First-principles data

Crystal & Case & Theory & Remark & Result \\
\hline
gaseous WCp(CO) & name: carbonyl(cyclopentadienyl)tungsten & PBE0-D3(BJ)//ωB97X-D3(BJ) & not checked against measurements; a ground state's spin is unsure; not a one-electron transition, so may not be a spectrum's first strong band; the ion may have a lower form & anion vertical detachment energy 1.04 eV \\
gaseous c-C5F8 & name: octafluorocyclopentene & ωB97M-V//ωB97X-D3(BJ) & not checked against measurements & anion vertical detachment energy 2.24 eV \\
gaseous W(NH2) & name: amidotungsten & PBE0-D3(BJ)//ωB97X-D3(BJ) & not checked against measurements & anion vertical detachment energy 0.72 eV \\
gaseous ReOF2 & name: difluorooxorhenium & CCSD(T)//ωB97X-D3(BJ) & not checked against measurements; a ground state's spin is unsure; spin-contaminated & anion vertical detachment energy 2.56 eV \\
gaseous W(O)Me2 & name: dimethyloxotungsten & ωB97M-V//ωB97X-D3(BJ) & not checked against measurements & anion vertical detachment energy 1.12 eV \\
gaseous Ru(CO)(PH3) & name: carbonyl(phosphine)ruthenium & B2GP-PLYP-D3(BJ)//ωB97X-D3(BJ) & not checked against measurements & anion vertical detachment energy 1.51 eV \\
gaseous ZrMe2 & name: dimethylzirconium & PBE0-D3(BJ)//ωB97X-D3(BJ) & not checked against measurements & anion vertical detachment energy 0.59 eV \\
gaseous PdCp(NH2) & name: amido(cyclopentadienyl)palladium & B2GP-PLYP-D3(BJ)//ωB97X-D3(BJ) & not checked against measurements; lacks the spin-orbit correction & anion vertical detachment energy (the anion is rearranged) 2.26 eV \\
gaseous WF2Cl2 & name: dichlorodifluorotungsten & ωB97M-V//ωB97X-D3(BJ) & not checked against measurements; spin-contaminated & anion vertical detachment energy 2.96 eV \\
gaseous c-C5HF7 & name: 1,3,3,4,4,5,5-heptafluorocyclopentene & B2GP-PLYP-D3(BJ)//ωB97X-D3(BJ) & not checked against measurements & anion vertical detachment energy 1.77 eV \\
gaseous C3F6 & name: hexafluoropropene & r2SCAN-D4//ωB97X-D3(BJ) & not checked against measurements & anion vertical detachment energy 1.95 eV \\
gaseous IrBr4 & name: iridium tetrabromide & CCSD(T)//ωB97X-D3(BJ) & not checked against measurements & anion vertical detachment energy 4.57 eV \\
gaseous CF3COOH & name: trifluoroacetic acid & CCSD(T)//ωB97X-D3(BJ) & not checked against measurements; the ion is at best metastable & anion vertical detachment energy 1.10 eV \\
gaseous OsF3 & name: osmium trifluoride & r2SCAN-D4//ωB97X-D3(BJ) & not checked against measurements; includes a large, rough spin-orbit shift; not a one-electron transition, so may not be a spectrum's first strong band & anion vertical detachment energy 2.90 eV \\
gaseous PbOF2 & name: difluorooxolead & B2GP-PLYP-D3(BJ)//ωB97X-D3(BJ) & not checked against measurements; not a one-electron transition, so may not be a spectrum's first strong band & anion vertical detachment energy 4.76 eV \\
gaseous Mo(CO)(CNMe) & name: carbonyl(methyl isocyanide)molybdenum & PBE0-D3(BJ)//ωB97X-D3(BJ) & not checked against measurements & anion vertical detachment energy 1.60 eV \\